DFT results

bare wurtzite ZnO(10-10), recoil ejection of O from the surface, kick 50° from the outward normal at a random open azimuth to the O atom, which has 3 O-Zn bonds to the surface and is outermost, 1.34 nm² cell at 0 K by r2SCAN molecular dynamics (remark: not checked against measurements; may be off, as the trajectory didn't conserve energy well; a weaker kick sends it skimming sideways, and might free it in the end; from the kinematics of one elastic head-on hit from behind, so not a sputtering threshold) → binary-collision lower limit on the He ion energy needed for the threshold recoil 14.7 eV, binary-collision lower limit on the Ne ion energy needed for the threshold recoil 9.54 eV, binary-collision lower limit on the Ar ion energy needed for the threshold recoil 11.5 eV, binary-collision lower limit on the Kr ion energy needed for the threshold recoil 17.5 eV, binary-collision lower limit on the Xe ion energy needed for the threshold recoil 24.3 eV, threshold incident electron energy Eth for knock-on ejection 64.6 keV
O-substituted TiN(100) (2.8 O per nm² on N sites), initially bare, recoil ejection of Ti from the surface, kick along the outward normal to the Ti atom, which has 3 Ti-N and 2 Ti-O bonds to the surface and lies 0.22 Å below the highest atom, 0.71 nm² cell at 0 K by r2SCAN molecular dynamics (remark: not checked against measurements; the free atom's calculated spin isn't the real one's; from the kinematics of one elastic head-on hit from behind, so not a sputtering threshold) → binary-collision lower limit on the He ion energy needed for the threshold recoil 28.1 eV, binary-collision lower limit on the Ne ion energy needed for the threshold recoil 9.60 eV, binary-collision lower limit on the Ar ion energy needed for the threshold recoil 8.08 eV, binary-collision lower limit on the Kr ion energy needed for the threshold recoil 8.65 eV, binary-collision lower limit on the Xe ion energy needed for the threshold recoil 10.2 eV, threshold incident electron energy Eth for knock-on ejection 152 keV
hydroxylated monoclinic HfO2(001), with 7.6 bridging OH per nm², then modified (added HCl: 0.9 per nm²), recoil ejection of Cl from the surface, kick along the outward normal to the Cl atom, which has 1 Cl-Hf bond to the surface and is outermost, 1.06 nm² cell at 0 K by r2SCAN molecular dynamics (remark: not checked against measurements; it probably comes clear as an ion, and the cost of making it neutral is counted; from the kinematics of one elastic head-on hit from behind, so not a sputtering threshold) → binary-collision lower limit on the He ion energy needed for the threshold recoil 17.0 eV, binary-collision lower limit on the Ne ion energy needed for the threshold recoil 6.71 eV, binary-collision lower limit on the Ar ion energy needed for the threshold recoil 6.23 eV, binary-collision lower limit on the Kr ion energy needed for the threshold recoil 7.43 eV, binary-collision lower limit on the Xe ion energy needed for the threshold recoil 9.27 eV, threshold incident electron energy Eth for knock-on ejection 92.0 keV
(110)-oriented aluminum with 2.2 × 10¹⁴ oxygen atoms/cm² added to its bare surface, recoil ejection of Al from the surface, kick along the outward normal to the Al atom, which has 6 Al-Al and 2 Al-O bonds to the surface and lies 1.29 Å below the highest atom, 0.90 nm² cell at 0 K by r2SCAN molecular dynamics (remark: this method missed its lab check on differences between elements' cohesive energies; it probably has to squeeze past another atom; from the kinematics of one elastic head-on hit from behind, so not a sputtering threshold) → binary-collision lower limit on the He ion energy needed for the threshold recoil 18.4 eV, binary-collision lower limit on the Ne ion energy needed for the threshold recoil 8.46 eV, binary-collision lower limit on the Ar ion energy needed for the threshold recoil 8.61 eV, binary-collision lower limit on the Kr ion energy needed for the threshold recoil 11.2 eV, binary-collision lower limit on the Xe ion energy needed for the threshold recoil 14.6 eV, threshold incident electron energy Eth for knock-on ejection 93.4 keV
W(110) covered by a half-monolayer O adlayer in threefold hollows, (2×1) periodicity, recoil ejection of O from the surface, kick 50° from the outward normal at a random open azimuth to the O atom, which has 3 O-W bonds to the surface and is outermost, 1.13 nm² cell at 0 K by r2SCAN molecular dynamics (remark: this method missed its lab check on differences between elements' cohesive energies; from the kinematics of one elastic head-on hit from behind, so not a sputtering threshold) → binary-collision lower limit on the He ion energy needed for the threshold recoil 13.7 eV, binary-collision lower limit on the Ne ion energy needed for the threshold recoil 8.86 eV, binary-collision lower limit on the Ar ion energy needed for the threshold recoil 10.7 eV, binary-collision lower limit on the Kr ion energy needed for the threshold recoil 16.2 eV, binary-collision lower limit on the Xe ion energy needed for the threshold recoil 22.6 eV, threshold incident electron energy Eth for knock-on ejection 60.2 keV
HCl-treated Si(110) (starting termination of one H per top Si, uptake of 1.6 HCl per nm²), recoil ejection of Cl from the surface, kick along the outward normal to the Cl atom, which has 1 Cl-Si bond to the surface and is outermost, 1.25 nm² cell at 0 K by r2SCAN molecular dynamics (remark: this method missed its lab check on differences between elements' cohesive energies; from the kinematics of one elastic head-on hit from behind, so not a sputtering threshold) → binary-collision lower limit on the He ion energy needed for the threshold recoil 11.4 eV, binary-collision lower limit on the Ne ion energy needed for the threshold recoil 4.49 eV, binary-collision lower limit on the Ar ion energy needed for the threshold recoil 4.17 eV, binary-collision lower limit on the Kr ion energy needed for the threshold recoil 4.97 eV, binary-collision lower limit on the Xe ion energy needed for the threshold recoil 6.20 eV, threshold incident electron energy Eth for knock-on ejection 63.2 keV
initially bare cubic TaN(100), then modified (added Cl: 1.3 per nm²), recoil ejection of Cl from the surface, kick along the outward normal to the Cl atom, which has 1 Cl-Ta bond to the surface and is outermost, 0.77 nm² cell at 0 K by r2SCAN molecular dynamics (remark: not checked against measurements; the fragment may still share charge with the slab where its flight was stopped; from the kinematics of one elastic head-on hit from behind, so not a sputtering threshold) → binary-collision lower limit on the He ion energy needed for the threshold recoil 12.4 eV, binary-collision lower limit on the Ne ion energy needed for the threshold recoil 4.90 eV, binary-collision lower limit on the Ar ion energy needed for the threshold recoil 4.54 eV, binary-collision lower limit on the Kr ion energy needed for the threshold recoil 5.42 eV, binary-collision lower limit on the Xe ion energy needed for the threshold recoil 6.76 eV, threshold incident electron energy Eth for knock-on ejection 68.5 keV
initially bare Mo(110), then modified (added F: 1.2 per nm²), recoil ejection of Mo from the surface, kick along the outward normal to the Mo atom, which has 10 Mo-Mo and 1 Mo-F bonds to the surface and lies 1.48 Å below the highest atom, 0.84 nm² cell at 0 K by r2SCAN molecular dynamics (remark: this method missed its lab check on differences between elements' cohesive energies; it probably has to squeeze past another atom; from the kinematics of one elastic head-on hit from behind, so not a sputtering threshold) → binary-collision lower limit on the He ion energy needed for the threshold recoil 52.0 eV, binary-collision lower limit on the Ne ion energy needed for the threshold recoil 13.9 eV, binary-collision lower limit on the Ar ion energy needed for the threshold recoil 9.63 eV, binary-collision lower limit on the Kr ion energy needed for the threshold recoil 8.03 eV, binary-collision lower limit on the Xe ion energy needed for the threshold recoil 8.19 eV, threshold incident electron energy Eth for knock-on ejection 275 keV